rev-vdW-DF2 run on the reaction CH3NH2* → CH2NH2* + H* on N-terminated ε-TaN(10-11) (remark: not checked against measurements) finished: reaction energy with each species adsorbed separately = -0.72 eV
RPBE//rev-vdW-DF2 run on Br* + NH₃* → HBr* + NH₂* on Al-terminated Al₃Ti(110) (remark: not checked against measurements) finished: reaction energy with each species adsorbed separately = 1.05 eV
RPBE//rev-vdW-DF2 run on the reaction AlBr2I* → AlBr2* + I* on Al-terminated γ-TiAl(110) (remark: this method puts whole depositions too far uphill) finished: reaction energy with each species adsorbed separately = -0.09 eV
r2SCAN+rVV10 run on amorphous Al2O3 with 7.2 OH per nm², reaction SiMe3Cl → SiMe3* + Cl* (SiMe3Cl = chlorotrimethylsilane), 1.11 nm² cell (remark: not checked against measurements; one patch of a glass that a learned potential made; the slab has a lower form) finished: reaction energy with the products still adsorbed, referenced to the separated reactants = -0.51 eV
RPBE//rev-vdW-DF2 run on Mo(NH)(CO)₂* → MoN(CO)₂* + H* on the Mo/N-terminated β-Mo₂N(001) surface (remark: this method puts whole depositions too far uphill) finished: reaction energy with each species adsorbed separately = 0.09 eV
RPBE//rev-vdW-DF2 run on the reaction CH2CN* → CH2* + CN* on Al/Co-terminated CoAl(110) (remark: not checked against measurements) finished: reaction energy with each species adsorbed separately = 0.10 eV
rev-vdW-DF2//r2SCAN+rVV10 run on bare W(110), reaction Mo(C6H6)2 → Mo(C6H6)* + C6H6* at a full inhibitor layer of butanethiol (bound by BuSH → C4H9* + S* + ½ H2; 2.7 per nm²), 1.48 nm² cell (remark: not checked against measurements; a spectator ligand has slipped on or left its metal; a structure isn't fully relaxed; the inhibitors move aside, over an unknown barrier) finished: reaction energy with the products still adsorbed, referenced to the separated reactants = -0.97 eV
RPBE//rev-vdW-DF2 run on H elimination from adsorbed cyclo[CH₂CH₂CH₂CHCH] to adsorbed cyclo[CH₂CH₂CHCHCH] plus adsorbed H on the Si-terminated NiSi₂(111) surface (remark: not checked against measurements) finished: reaction energy with each species adsorbed separately = 0.33 eV